Y4ZnSe3 in I4/mmm, Cl substituting for Se (site 1 of 2), 1 in 12; DFT (LDA) (remark: doubtful: it includes the strain energy of another functional's geometry); ΔE$_{sub}$: 0.41 eV
Y$_{2}$PtSi$_{3}$ in P6/mmm, Cu$_{Pt}$ center, 1 in 4; r²SCAN+rVV10; ΔE$_{sub}$: 1.87 eV
LiNbO3-type magnesium titanium trioxide, H$_{O}$ center, 1 in 24; DFT-PBEsol; ΔE$_{sub}$: 5.04 eV
PdAuO$_{2}$ in P6$_{3}$/mmc, In$_{Au}$ center, 1 in 8; BLYP (remark: doubtful: it includes the strain energy of another functional's geometry); ΔE$_{sub}$: -1.05 eV
La$_{4}$Ti$_{3}$O$_{12}$ in R$\bar{3}$, P$_{O}$ center (4-fold site), 1 in 24; DFT-PBEsol; ΔE$_{sub}$: 6.67 eV
rock-salt InAs in Fm-3m, Ag substituting for In, 1 in 16; r²SCAN+rVV10 (remark: doubtful); ΔE$_{sub}$: 0.92 eV
VMoO5 in Cm, Se substituting for O (next to 1 Mo), 1 in 20; DFT-PBEsol; ΔE$_{sub}$: 3.40 eV
V$_{2}$Pd$_{9}$Al in P4/mmm, Ta$_{V}$ center, 1 in 8; DFT (r2SCAN); ΔE$_{sub}$: -1.13 eV
In$_{6}$P$_{2}$AsSb$_{3}$ in Pmm2, Pb$_{In}$ center (site 6 of 6), 1 in 12; PET-MAD-S 1.6 (machine-learned potential); ΔE$_{sub}$: 1.06 eV
Cd$_{2}$ZnSSe$_{2}$ in Cmc2$_{1}$, Ga$_{Zn}$ center, 1 in 6; MACE-MPA-0 (machine-learned potential); ΔE$_{sub}$: 0.55 eV
CaRhGa$_{3}$ in I4mm, Li$_{Ga}$ center (8-fold site), 1 in 15; DFT (r2SCAN); ΔE$_{sub}$: 0.53 eV
FeSi (iron monosilicide) in Pm$\bar{3}$m, As$_{Fe}$ center, 1 in 16; SevenNet-l3i5 (machine-learned potential); ΔE$_{sub}$: 4.32 eV
Ag3In in C2/m, Ga substituting for In, 1 in 8; hybrid DFT (HSE06); ΔE$_{sub}$: 0.28 eV
Fr2ZnF4 in I4/mmm, Cl substituting for F (next to 1 Zn), 1 in 20; DFT-PBEsol; ΔE$_{sub}$: 1.98 eV
HfTa$_{3}$C$_{3}$ in R3m, W$_{Ta}$ center (site 3 of 3), 1 in 12; SevenNet-0 (machine-learned potential); ΔE$_{sub}$: 1.22 eV
2H-MoSe2 in P63/mmc, Y substituting for Mo, 1 in 8; optB88-vdW (remark: doubtful: it includes the strain energy of another functional's geometry); ΔE$_{sub}$: 0.30 eV
rhombohedral lanthanum cobaltate, Y$_{La}$ center, 1 in 8; r²SCAN+SOC; ΔE$_{sub}$: 0.09 eV
MgNbIrNi in F$\bar{4}$3m, Co$_{Ir}$ center, 1 in 8; DFT (r2SCAN); ΔE$_{sub}$: 1.51 eV
Mn₃AuN in Pm3̄m, arsenic on the nitrogen site, substitution level 1/8; r²SCAN+rVV10 (remark: not the ground state); ΔE$_{sub}$: 4.96 eV
Ir$_{3}$Sn$_{7}$ in Im$\bar{3}$m, Pt$_{Ir}$ center, 1 in 12; DFT (r2SCAN); ΔE$_{sub}$: 0.29 eV
HfIrCu4 in F-43m, Nb substituting for Hf, 1 in 4; BEEF-vdW; ΔE$_{sub}$: 0.80 eV
Sn$_{2}$HgSe$_{3}$ in C2/c, As$_{Se}$ center (4-fold site), 1 in 12; PET-MAD-S 1.6 (machine-learned potential); ΔE$_{sub}$: 1.01 eV
LaBiAl$_{2}$O$_{6}$ in R3, Ti$_{Bi}$ center, 1 in 4; hybrid DFT (HSE06) (remark: doubtful: it includes the strain energy of another functional's geometry); ΔE$_{sub}$: -3.52 eV
MgNi2Cu3 in C2/m, Pt substituting for Cu, 1 in 18; rev-vdW-DF2 (remark: doubtful: it includes the strain energy of another functional's geometry); ΔE$_{sub}$: -0.83 eV
Ca$_{3}$As$_{2}$P in P$\bar{6}$2m, Li$_{Ca}$ center (site 2 of 2), 1 in 18; PET-OMAD-S (machine-learned potential); ΔE$_{sub}$: 1.85 eV
Zr2Si in I4/mcm, Pd substituting for Si, 1 in 8; BEEF-vdW (remark: doubtful: it includes the strain energy of another functional's geometry); ΔE$_{sub}$: 1.51 eV
Ba2WO3F4 in Cc, P substituting for O (site 2 of 3), 1 in 12; DFT-PBEsol; ΔE$_{sub}$: 6.49 eV
WTi$_{3}$C$_{4}$ in I4/mmm, Re$_{W}$ center, 1 in 4; DFT-PBEsol; ΔE$_{sub}$: 0.91 eV
Sc2Ni9Ga in P4/mmm, Zn substituting for Ni (site 3 of 4), 1 in 36; DFT-PBEsol; ΔE$_{sub}$: -0.26 eV
Na$_{2}$CaSnBr$_{6}$ in R3, Hg$_{Na}$ center (site 2 of 2), 1 in 6; DFT (r2SCAN); ΔE$_{sub}$: 3.66 eV
BeZnSi$_{2}$P$_{4}$ in I$\bar{4}$, Bi$_{Zn}$ center, 1 in 5; PBEsol+D3(BJ) (remark: doubtful: it includes the strain energy of another functional's geometry); ΔE$_{sub}$: 3.22 eV
Nb4Cu3 in Cmmm, Ta substituting for Nb (15-fold site), 1 in 16; DFT-PBEsol; ΔE$_{sub}$: -0.03 eV